First-principles data

With r2SCAN+D3(BJ), we obtain for ZrSn2S4Se2 (C2/m, #12) a ΔE_f of -0.93 eV per atom. Measurements on Ir2S3 (Pbcn) find a formation enthalpy of -56 kcal/mol (298 K). With r2SCAN meta-GGA, we obtain for Ir2S3 (Pbcn, #60) a ΔE_f of -0.51 eV per atom.